Simulation summary

Crystal; Space group; System; Method; Remark; Surface energy [J m⁻²]
MgCs2Cl4; I4/mmm; (100) slab, 12.6 Å film; DFT-r2SCAN; -; 0.22
ZnCaSi; P6_3/mmc; (11-20) slab, 10.4 Å film; DFT (LDA); -; 1.54
RuBa2LiO6; Fm-3m; (110) slab, 8.5 Å film; r2SCAN+D3(BJ)-ATM; doubtful: it includes the strain energy of another functional's geometry; 0.84
Sc3SeS2; Immm; (001) slab, 5.6 Å film; DFT (LDA); doubtful: it includes the strain energy of another functional's geometry; 1.44